At the r²SCAN level, a neutral In vacancy (site 5 of 6) in In6GaTe4Se3 (Cm) (42-atom cell) shows an electronic density of states near the Fermi level (within about 0.4 eV) of 0.336 states/eV per atom.
At the OFR2 level, WPt3Cu2 (P4/mmm) shows an electronic density of states near the Fermi level (within about 0.4 eV) of 0.621 states/eV per atom.
According to r²SCAN, a Sn substitutional on Ga in LaYGa2 (P4/mmm) (sublattice concentration 1/16) has an electronic density of states near the Fermi level (within about 0.4 eV) of 0.492 states/eV per atom.
According to HISS, Ba2Zr6O13 (C2/m) has an electronic density of states near the Fermi level (within about 0.4 eV) of 0.065 states/eV per atom.
According to GGA-PBEsol, a Zn substitutional on Au (site 2 of 5) in PtAu15 (P-6m2) (Zn doping level: 6.67%) has an electronic density of states near the Fermi level (within about 0.4 eV) of 0.321 states/eV per atom.
According to r²SCAN, Cl substituting for Se (site 2 of 3) in Y6AsSe5 (C2/m) (1 in 15) has an electronic density of states near the Fermi level (within about 0.4 eV) of 0.457 states/eV per atom.
At the SG4 level, a Pt substitutional on Ni in HfNiSi2 (P4/nmm) (sublattice concentration 1/8) shows an electronic density of states near the Fermi level (within about 0.4 eV) of 0.576 states/eV per atom.
At the GGA-PBEsol level, a Pb substitutional on Mg in Mg2Pd5Al (Pbam) (sublattice concentration 1/8) shows an electronic density of states near the Fermi level (within about 0.4 eV) of 0.239 states/eV per atom.
At the HSE level, NbMo2Si6 (C222) shows an electronic density of states near the Fermi level (within about 0.4 eV) of 0.219 states/eV per atom.
At the GGA-PBEsol level, CaY2ZrAs4 (P2/m) shows an electronic density of states near the Fermi level (within about 0.4 eV) of 0.182 states/eV per atom.
At the GGA-PBEsol level, Sr3Zr2RuO9 (P4/mmm) shows an electronic density of states near the Fermi level (within about 0.4 eV) of 0.223 states/eV per atom, a spin polarization ratio near the Fermi energy of -10.64 % and a maximum atom-resolved spin moment of 1.104 Bohr magnetons.
According to r²SCAN, a Bi substitutional on W in W2B (I4/mcm) (sublattice concentration 1/16) has an electronic density of states near the Fermi level (within about 0.4 eV) of 0.477 states/eV per atom.
According to HSE12, SrTa3O6 (R3m) has an electronic density of states near the Fermi level (within about 0.4 eV) of 0.226 states/eV per atom.
At the SG4 level, Ta3Mo8 (C2/m) shows an electronic density of states near the Fermi level (within about 0.4 eV) of 0.497 states/eV per atom.
At the GGA-PBEsol level, neutral interstitial H in Ir2NiCu2Al3 (Cmm2) (32-atom host supercell) shows an electronic density of states near the Fermi level (within about 0.4 eV) of 0.505 states/eV per atom.
According to r²SCAN, a neutral B-on-Pt antisite (12-fold site) in CaPt3B (Pm) (30-atom cell) has an electronic density of states near the Fermi level (within about 0.4 eV) of 0.291 states/eV per atom.
According to GGA-PBEsol, a C substitutional on B in Fe7B3 (P63mc) (sublattice concentration 1/12) has an electronic density of states near the Fermi level (within about 0.4 eV) of 0.884 states/eV per atom, a spin polarization ratio near the Fermi energy of -10.62 %, a total spin magnetic moment of the cell of 47.27 Bohr magnetons and a maximum atom-resolved spin moment of 1.843 Bohr magnetons.
At the LDA level, an Au substitutional on Zn in CuZnRhO4 (Imma) (sublattice concentration 1/4) shows an electronic density of states near the Fermi level (within about 0.4 eV) of 0.625 states/eV per atom.
At the BEEF-vdW level, a neutral Sn monovacancy in FeCoSn4 (I422) (24-atom host supercell) shows an electronic density of states near the Fermi level (within about 0.4 eV) of 0.748 states/eV per atom, a spin polarization ratio near the Fermi energy of -36.28 % and a maximum atom-resolved spin moment of 2.104 Bohr magnetons.
At the GGA-PBEsol level, S substituting for C in tetragonal YC2 (I4/mmm) (3.12% S) shows an electronic density of states near the Fermi level (within about 0.4 eV) of 0.258 states/eV per atom.
According to GGA-PBEsol, Ti5Cu (Cmmm) has an electronic density of states near the Fermi level (within about 0.4 eV) of 1.460 states/eV per atom.
At the HSE level, Al substituting for Si in V3Mo3Si2 (R32) (1 in 8) shows an electronic density of states near the Fermi level (within about 0.4 eV) of 0.329 states/eV per atom.
According to GGA-PBEsol, Ga substituting for Sn in InSnSb (P3m1) (25% Ga) has an electronic density of states near the Fermi level (within about 0.4 eV) of 0.405 states/eV per atom.
According to GGA-PBEsol, a neutral Zn-on-Sc antisite in B2 ScZn (Pm-3m) (32-atom cell) has an electronic density of states near the Fermi level (within about 0.4 eV) of 0.823 states/eV per atom.